Simulation summary

manganese mercury carbide Mn2HgC (space group R-3m), parallel spin configuration; DFT (PBEsol); net magnetic moment: 1.1 μB/atom
uranium rhenium oxide U3ReO12 (space group Im-3m); LDA+U; net magnetic moment: 0.1 μB/atom
CrCsS7Sb2 (space group C2); r²SCAN+rVV10; net magnetic moment: 0.3 μB/atom
Mn5Pt3 (space group P4/mmm); DFT (PBEsol) (remark: doubtful); net magnetic moment: 1.3 μB/atom
cesium sodium manganese hydride Cs2NaMnH6 (space group P-3m1), parallel spin configuration; AM05; net magnetic moment: 0.2 μB/atom
PuGa (space group I4/mmm); PBEsol+SOC; net magnetic moment: 2.5 μB/atom
neodymium platinum silicide NdPt2Si2 (space group I4/mmm); DFT (PBEsol); net magnetic moment: 0.7 μB/atom
MnFe4PdPt2 (space group Pmmm); DFT (PBEsol); net magnetic moment: 1.9 μB/atom
Co-Ni-Ag-Cu compound CoNiAgCu (space group Pmm2), [001] axis strained uniaxially by -1%; DFT (PBEsol); net magnetic moment: 0.5 μB/atom
Cr2Pd3Pt5 (space group Pm), spins ferromagnetic; OFR2; net magnetic moment: 0.6 μB/atom
Ti-Co-Al compound TiCo4Al3 (space group I4/mmm); DFT (PBEsol); net magnetic moment: 0.1 μB/atom
F2MnS6 (space group C2/m), ferromagnetic (110) sheets with alternating magnetization; DD-r²SCANH; net magnetic moment: 0.0 μB/atom
double perovskite Ba2CuO6Os; DFT (PBEsol); net magnetic moment: 0.1 μB/atom
Co-Pt compound Co7Pt (space group Fm-3m), (001)-plane biaxial strain: +1%; DFT (PBEsol); net magnetic moment: 1.5 μB/atom
cadmium cobalt oxide CdCoO2 (space group P4/mmm); r2SCAN meta-GGA; net magnetic moment: 0.7 μB/atom
manganese tin sulfide MnSnS4 (space group P2/m), ferromagnetic (010) sheets with alternating magnetization; HSE06 hybrid DFT; net magnetic moment: 0.0 μB/atom